Crystal	Case	Functional	Remark	Conduction band minimum below the vacuum level [eV]
Bi2Te3	freestanding sheet, bilayer, 0° twist, Te atop Te	RPBE+D3	-	4.31
WSe2	sheet	DFT-PBE	-	3.31
GeSb2STe3	freestanding sheet	rev-vdW-DF2	doubtful	4.46
InGaS2	sheet, two layers, turned 180°, S over Ga	r2SCAN+D4	doubtful	4.08